Computed values

We ran PET-OMat-S (machine-learned potential) on Co1 La1 Sn6 in P4/mmm, #123 and found that its average volume per atom is 26.9 Å^3/atom.

When As3 Ga6 P2 Sb1 in Cm, #8 (uniaxially strained by +1% along [001]) is calculated with r2SCAN, the average volume per atom is 23.2 Å^3/atom.

We ran r²SCAN+rVV10 on Se2 Te4 Zr3 in P-3m1, #164 and found that its average volume per atom is 29.1 Å^3/atom.

We ran WC on MgHg3Se2Te2 in Cmm2 and found that its average volume per atom is 31.9 Å^3/atom.

When Ag2 Mg1 Ti4 Zn1 in R-3m, #166 is calculated with r²SCAN+D3(BJ), the average volume per atom is 16.9 Å^3/atom.

We ran r2SCAN on Li3 O1 P1 Se3 in Cm, #8 and found that its average volume per atom is 19.4 Å^3/atom.

We ran OFR2 on Ba1 Ca1 O2 in P4/mmm, #123 and found that its average volume per atom is 17.6 Å^3/atom.

When Be2 Na1 P3 Zn2 in R3m, #160 (ordered R3m structure with 67% unlike-atom pairs) is calculated with PET-OMat-S+D3(BJ) (machine-learned potential), the average volume per atom is 15.9 Å^3/atom.